Calculated properties

Formula, Space group, System, Method, Lattice constant a [Å], Unit-cell edge length c [Å], Density [g/cm3], Average nearest-neighbor distance [Å], Minimum first-shell distance around N [Å], Longest N–neighbour distance in the first coordination sphere [Å]
AlBN2, R3m, ε_biax = +1.5% in the (0001) plane, DFT (PBEsol), 2.886, 27.87, 3.260, 1.662, 1.517, 1.884